First-principles data

A pair of substitutional manganese (replacing molybdenum) and interstitial carbon atoms in molybdenum [No. 229] (108-site supercell, 2.13 Å apart, sharing 4 host neighbours, C beside 5 Mo) was studied in r²SCAN, where its shortest C-Mo interatomic distance equals 1.94 Å.